Within rev-vdW-DF2//r2SCAN+rVV10, the reaction Ta(NtBu)(NMe2)3 → C10H26N4Ta* + H* (by C-H scission; Ta(NtBu)(NMe2)3 = (tert-butylimido)tris(dimethylamido)tantalum) on bare (0001) face of ruthenium (1.01 nm² periodic slab model) (remark: not checked against measurements) is found to have a reaction energy (from the separated reactants to the adsorbed products) of -3.80 eV.